* Mo(110)-(2×1)-O (θ = 1/2, 3-fold hollow sites), Cl atom (bonded to 3 Mo of the surface; one of 2 alike) of reacted TiCl4 (split into Cl2Ti (on Mo and O) and 2 × Cl (on Mo)), coverage 0.89 per nm²: r2SCAN ΔSCF on r2SCAN+rVV10 geometries (remark: its lab check passed, but had no case like this; other products may be lower) binding energy of the Cl 2p3/2 photoemission line (zero at the Fermi level, calibrated using one measured line) 198.90 eV
* a-SiO2 with OH coverage of 4.1 nm⁻², Cl atom (bonded to Nb; Cl-Nb 2.33 Å; one of 4 alike) of intact adsorbed NbCl5, coverage 0.69 per nm²: r2SCAN ΔSCF on r2SCAN+rVV10 geometries (remark: its lab check passed, but had no case like this; one small patch, and a learned potential made the glass; the surface is metastable, as it has a lower form) Cl 2p3/2 core ionization energy (relative to the vacuum level of the surface with no adsorbate, calibrated using one experimental peak) 204.48 eV
* bare RuAl(110), Cl atom (bonded to Si) of intact adsorbed SiHCl3, coverage 1.00 per nm²: PBEsol ΔSCF on r2SCAN+rVV10 geometries (remark: its lab check passed, but had no case like this; at best metastable, as a reacted form is lower; the hole is probably overscreened in this small cell; a charge-transfer final state, so the main line may lie higher) binding energy of the Cl 2p3/2 photoemission line (zero at the Fermi level, calibrated using one measured line) 200.62 eV
* bare NiSi(010), in the setting Pnma, whose b is the shortest axis, Cl atom (bonded to Al, and to Si of the surface) of intact adsorbed AlCl3, coverage 0.89 per nm²: r2SCAN ΔSCF on r2SCAN+rVV10 geometries (remark: its lab check passed, but had no case like this; the thin slab distorts; the surface is metastable, as it has a lower form) binding energy of the Cl 2p3/2 photoemission line (zero at the Fermi level, calibrated using one measured line) 199.52 eV